Simulation summary

(10-10) surface of GaN with one OH bonded to each outermost gallium atom and one H to each outermost nitrogen atom, etch step *Ga + *OH + HCl(g) → *Ga-Cl + H2O(g) (HCl turning OH into H2O), cell area 0.99 nm² by rev-vdW-DF2//r2SCAN+rVV10 (remark: not checked against measurements; a higher saddle may lie on the way; the saddle covers only a later part of the step; the saddle covers only part of the step) -> reverse barrier from the adsorbed products 0.48 eV
clean C54-TiSi2(001), reaction RuCpEt(CO)2 → Ru(C5H5)(CO)2* + Et* (RuCpEt(CO)2 = dicarbonyl(cyclopentadienyl)(ethyl)ruthenium), supercell area 1.57 nm², p_gas = 10 Pa by transition-state theory on optB88-vdW//r2SCAN+rVV10 (remark: r2SCAN+rVV10 missed its lab check on sticking probabilities; a higher saddle may lie on the way; includes a rearrangement of the surface; other bonds change too; the adsorbed molecule has a nearly broken bond; the slab has a lower form; with estimated vibrations) -> log10 of the net rate per site in s⁻¹ at 150 °C, ignoring competing reactions 0.0, log10 of the net rate per site in s⁻¹ at 250 °C, ignoring competing reactions 2.4, log10 of the net rate per site in s⁻¹ at 350 °C, ignoring competing reactions 3.8, log10 of the net rate per site in s⁻¹ at 450 °C, ignoring competing reactions 3.4
In2O3 with an amorphous structure, O atom (bonded to 5 In at 2.25 to 2.44 Å), quenched sample no. 3, free of defects by r2SCAN (remark: such values missed their lab check; a learned potential made the glass) -> ¹⁷O quadrupole coupling constant (C_Q) 2.70 MHz, EFG asymmetry parameter η 0.55
gas-phase oxidative addition of HI to CuCl to form CuHClI by ωB97M-V//ωB97X-D3(BJ) (remark: this method missed its lab check on activation energies) -> enthalpy barrier at 298 K with respect to the free reactants on the triplet potential energy surface 235.2 kJ mol⁻¹
pristine ruthenium (0001) substrate, N atom (in C4H12N2Ti; bonded to 2 C and Ti) of the adsorbed product of the step Ti(NMe2)3* → Ti(NMe2)2* + NMe2* (earlier: Ti(NMe2)4 dissociates at its bond to NMe2), surface coverage 0.99 nm⁻² by PBEsol ΔSCF on r2SCAN+rVV10 geometries (remark: not checked against measurements; the product may have lower forms; the hole is probably overscreened in this small cell) -> Fermi-referenced N 1s BE plus the adsorbate-free surface's work function, minus the 1s BE of nitrogen bonded to 2 C and Ti in gas-phase TDMAT 0.05 eV
orthorhombic Ta3N5, interstitial O atom by DD-RSH-CAM (remark: a further charge may be stable; a lower state may be missing; this method missed its lab check) -> maximum stable charge state 0.00 e, lower limit of the stable charge states -2 e
H-passivated Si(111) surface with one H per top-layer Si, ordered monolayer of the alkyne C20H38 (Si-H* + R-C≡CH → Si-CH=CHR*, R = octadecyl), grafting density 5.21 molecules/nm², 2 per simulation cell by optB88-vdW on rev-vdW-DF2 geometries (remark: not checked against measurements) -> reaction energy per molecule relative to the uncoated surface and gas-phase molecules (negative = favorable) -3.37 eV
dissociation of adsorbed MoF2 into adsorbed MoF and F on N-precovered Mo(110) (8.0 N atoms per nm²), supercell area of 1.12 nm² by harmonic transition-state theory on r2SCAN+rVV10//rev-vdW-DF2 (remark: the same calculation in rev-vdW-DF2 missed its lab check on clean surfaces' barriers; the surface itself rearranges; only an estimate, as no saddle converged) -> log10 of the rate constant of the forward reaction in s⁻¹ at 200 °C 9.8, log10 of the rate constant of the forward reaction in s⁻¹ at 300 °C 10.3, log10 of the rate constant of the forward reaction in s⁻¹ at 400 °C 10.7, log10 of the site-normalized backward rate constant in s⁻¹ at unit coverages, 300 °C 10.3
reaction Co(Cp)* → Co* + (Cp)* on Co/Si-terminated CoSi2(110) by harmonic transition-state theory on optB88-vdW//rev-vdW-DF2 (remark: the same calculation in rev-vdW-DF2 missed its lab check on barriers) -> log10 of the rate constant of the forward reaction in s⁻¹ at 200 °C 11.0, log10 of the rate constant of the forward reaction in s⁻¹ at 300 °C 11.5, log10 of the rate constant of the forward reaction in s⁻¹ at 400 °C 11.9, log10 of the site-normalized backward rate constant in s⁻¹ at unit coverages, 300 °C 7.6
substrate-free HfO2 film 6 cation layers thick, cut parallel to the (010) plane of the monoclinic P21/c crystal, 2 HF adsorbed on each surface per 26 Å² cell by r2SCAN+rVV10 (remark: not checked against measurements) -> effective coordination number (ECoN) of cation layer 1, counted from the surface (average of the two surfaces) 6.8, effective coordination number (ECoN) of cation layer 2, counted from the surface (average of the two surfaces) 6.8, effective coordination number (ECoN) of cation layer 3, counted from the surface (average of the two surfaces) 6.8
reaction Ru(acac)2(CO)* → Ru(acac)2* + CO* on Al-terminated RuAl(100), acac: acetylacetonate by r2SCAN+rVV10//rev-vdW-DF2 (remark: the same calculation in rev-vdW-DF2 missed its lab check; the saddle has no imaginary mode on a rigid slab) -> ETS − EIS, with the adsorbed reactant as initial state 1.60 eV
Σ5 (110)/(7-10)[001] asymmetric tilt grain boundary in bcc Nb by LAK + Landauer transport (remark: the same calculation in r2SCAN missed its lab check; may depend on the cell's size) -> ASR (area-specific resistance) 0.667 fΩ m², ⟨R⟩ for electrons impinging from the (110) grain 54.9 %, ⟨R⟩ for electrons impinging from the (7-10) grain 56.3 %, Landauer G/A 0.8334 ×10¹⁵ S/m²
Al5W (P6_322), off-stoichiometric, +0.2 at.% W by r2SCAN + dilute-defect thermodynamics (remark: this method missed its lab check on diffusion in compounds) -> effective activation energy for Al-vacancy-mediated diffusion in the basal plane at 300 °C (formation + migration) 1.78 eV, Arrhenius activation energy of D⊥c for the Al antisite-vacancy pair at 300 °C, including defect formation and migration 11.16 eV, basal-plane apparent activation energy for diffusion by the Al interstitial mechanism at 300 °C, formation plus migration 5.28 eV
missing oxygen atom in amorphous Ga-Zn oxide with an Ga-to-Zn atomic ratio of 2:1, independent structural model 3 with 168 atoms by DD-PBE0 (remark: a learned potential made the glass; not checked against measurements) -> EC − ε(+2/0) with each charge state at its lowest-energy site 0.61 eV
gaseous Fe(CO)3(NMe3)⁻, doublet, anion of: tricarbonyl(trimethylamine)iron by ωB97X-D3(BJ) -> Hirshfeld spin pop. per CO ligand (max) -0.08, Hirshfeld spin population on the trimethylamine ligand 0.04
diamond (C), interstitial Mn atom, q = +1 by r2SCAN -> d(Mn–C) to the closest C atom 1.75 angstrom, 2nd to 4th shortest Mn–C interatomic distance 1.77 angstrom, interatomic distance r between Mn and its 5th–7th closest C atoms 1.91 angstrom, interatomic distance r between Mn and its 8th–10th closest C atoms 1.98 angstrom